DFT results

| Compound | Symmetry | Case | Theory | Remark | Highest Γ-point phonon frequency [cm-1] |
|---|---|---|---|---|---|
| GaAlN2 | P4/nmm | - | r²SCAN | without LO-TO splitting | 752 |
| Nb2Ru | P4/mmm | - | GAM | without LO-TO splitting | 255 |
| beta-KrF2 | P42/mnm | at 2 GPa | BEEF-vdW | without LO-TO splitting | 507 |
| V2Au | C2/m, monoclinic | - | PBEsol | without LO-TO splitting | 309 |
| YFe2Ga2C | P4/mmm, tetragonal | +1.5% biaxial strain in the (001) plane | r²SCAN | without LO-TO splitting | 473 |
| Ti3Cu2NiGaAl2 | Amm2 | - | SevenNet-0 (machine-learned potential) | doubtful: it relaxed to a cell whose proportions differ from the given one's by over 8%; without LO-TO splitting | 296 |
| Cd5SSe2Te2 | R3m | - | r²SCAN | without LO-TO splitting | 213 |
| ZrTi2Pt3Si3 | P3m1, trigonal | +1% biaxial strain in the (0001) plane | r²SCAN | without LO-TO splitting | 336 |
| InAl2N3 | P3m1 | +1% uniaxial strain along [0001] | PBEsol | without LO-TO splitting | 768 |
| In2GaTeSe2 | P3m1, trigonal | -1.6% uniaxial strain along [11-20] | r²SCAN+D3(BJ) | without LO-TO splitting | 260 |
| Mg3N2 | P6_3/mmc, hexagonal | - | r²SCAN | without LO-TO splitting | 695 |
| HfAuAl | P63/mmc | - | SevenNet-l3i5 (machine-learned potential) | without LO-TO splitting | 298 |
| Ni2AgZn | P4/mmm, tetragonal | - | HSE06 | without LO-TO splitting | 237 |
| K6O2S | P-31m, trigonal | at 6 GPa | SG4 | without LO-TO splitting | 350 |
| WNi3Zn2 | P4/mmm, tetragonal | - | PBEsol | without LO-TO splitting | 263 |
| AlGa3N3Sb | Cm, monoclinic | - | r²SCAN | without LO-TO splitting | 874 |
| Sr2Ir2AlSi | P4mm, tetragonal | -4.5% biaxial strain in the (001) plane, other dimensions held | HSE06 | without LO-TO splitting | 406 |
| Rb2CdF2Br2 | I4/mmm | - | r²SCAN | without LO-TO splitting | 266 |
| Ca4PCl5 | C2/m | -2% uniaxial strain along [100] | PBEsol | without LO-TO splitting | 307 |
| SbGa3NAs3 | Pm, monoclinic | - | HSE06 | without LO-TO splitting | 581 |
| ordered Cd0.25Zn0.75Se | P-4m2, tetragonal | - | PBEsol | without LO-TO splitting | 229 |
| Mg3Ir2RhSn3 | P-62m, hexagonal | - | PBEsol | without LO-TO splitting | 279 |
| Ir3Zn | Pmmm, orthorhombic | - | PBEsol | without LO-TO splitting | 212 |
| Zr2PdSb3 | P-4m2, tetragonal | -1.5% biaxial strain in the (001) plane | PET-OMat-S (machine-learned potential) | without LO-TO splitting | 192 |
| SrMg2InSn | I4mm, tetragonal | - | PET-OMAD-S (machine-learned potential) | without LO-TO splitting | 231 |
| CrCu3 | Fm-3m, cubic | - | PBEsol | not the ground state; without LO-TO splitting | 261 |
| CaZn4Se4Te | Imm2, orthorhombic | +1.5% shear strain between [100] and [010] | PBEsol | without LO-TO splitting | 273 |
| Rh2Ni2Mg3In | Fmmm, orthorhombic | +3% biaxial strain in the (100) plane | r²SCAN | without LO-TO splitting | 316 |
| LiFe2Si | Fm-3m, cubic | - | PBEsol | without LO-TO splitting | 543 |
| Be2HgZnS4 | Cm, monoclinic | on the lattice of Be2HgZnSe4 | r²SCAN | without LO-TO splitting | 489 |
| chalcopyrite ZnSnP2 | I-42d, tetragonal | +1.6% biaxial strain in the (100) plane | r²SCAN | without LO-TO splitting | 348 |
| SrZnSi2N4 | I-4, tetragonal | - | PET-MAD-S 1.6 (machine-learned potential) | without LO-TO splitting | 919 |